| compound | symmetry | system | functional | remark | result |
|---|---|---|---|---|---|
| Sc3TiSn2N2 | P3m1 | - | PBEsol | - | elastic stiffness c33 248.4 GPa; elastic stiffness c44 82.46 GPa; ν (Hill average) 0.227; polycrystalline longitudinal elastic wave velocity v$_{l}$ 6.376 km s⁻¹; aggregate shear-wave velocity V$_{S}$ 3.791 km s⁻¹; Θ$_{D}$ (elastic) 497.7 K |
| TaNbSSe3 | P-3m1 | at 8 GPa | rVV10 | - | elastic stiffness c33 155.4 GPa; elastic stiffness c44 8.75 GPa; ν (Hill average) 0.365 |
| CsAuO | I4/mmm, #139 | - | CAM-B3LYP | - | elastic stiffness c33 41.42 GPa; elastic stiffness c44 5.94 GPa; ν (Hill average) 0.334; polycrystalline longitudinal elastic wave velocity v$_{l}$ 2.344 km s⁻¹; aggregate shear-wave velocity V$_{S}$ 1.171 km s⁻¹; Θ$_{D}$ (elastic) 128.4 K |
| Ta$_{4}$V$_{5}$ | P-3m1, #164 | - | HSE06 | doubtful: it relaxed to a cell whose proportions differ from the given one's by over 8% | elastic stiffness c33 301.3 GPa; elastic stiffness c44 32.67 GPa; ν (Hill average) 0.396; polycrystalline longitudinal elastic wave velocity v$_{l}$ 4.700 km s⁻¹; aggregate shear-wave velocity V$_{S}$ 1.951 km s⁻¹; Θ$_{D}$ (elastic) 264.1 K |
| YRhH$_{6}$ | R-3m, #166 | - | PBEsol | - | elastic stiffness c33 130.0 GPa; elastic stiffness c44 42.86 GPa; ν (Hill average) 0.248; polycrystalline longitudinal elastic wave velocity v$_{l}$ 5.396 km s⁻¹; aggregate shear-wave velocity V$_{S}$ 3.124 km s⁻¹; Θ$_{D}$ (elastic) 519.2 K |
| Sc$_{4}$IrCu$_{3}$ | P4/mmm, #123 | - | r2SCAN | - | elastic stiffness c33 153.1 GPa; elastic stiffness c44 56.63 GPa; ν (Hill average) 0.320; polycrystalline longitudinal elastic wave velocity v$_{l}$ 4.950 km s⁻¹; aggregate shear-wave velocity V$_{S}$ 2.548 km s⁻¹; Θ$_{D}$ (elastic) 331.4 K |
| Nb$_{4}$Ru$_{2}$NiAl$_{9}$ | P4mm, #99 | - | PBEsol | - | elastic stiffness c33 199.9 GPa; elastic stiffness c44 92.24 GPa; ν (Hill average) 0.317; polycrystalline longitudinal elastic wave velocity v$_{l}$ 6.335 km s⁻¹; aggregate shear-wave velocity V$_{S}$ 3.276 km s⁻¹; Θ$_{D}$ (elastic) 442.4 K |
| Sn3S5Te | P31m | - | rev-vdW-DF2 | - | elastic stiffness c33 25.33 GPa; elastic stiffness c44 9.43 GPa; ν (Hill average) 0.253 |